Simulation summary

PBEsol predicts that a Hg dopant on a Cu site in Cu2B2S3Se [No. 5] (substitution level 1/8) has an energy of substitution of 2.66 eV.
BEEF-vdW predicts that a Cd dopant on a Bi site (site 1 of 2) in MnBi2GeS6 [No. 146] (substitution level 1/6) (remark: not the ground state; doubtful: it includes the strain energy of another functional's geometry) has an energy of substitution of 0.45 eV.
PBEsol gives a S dopant on a Te site in NiTe [No. 160] (substitution level 1/15) an energy of substitution of -0.08 eV.
r2SCAN+rVV10 gives a Zr dopant on a Sc site (next to 4 Ag and 6 Ga) in Sc2AgGa2 [No. 12] (substitution level 1/12) an energy of substitution of 0.27 eV.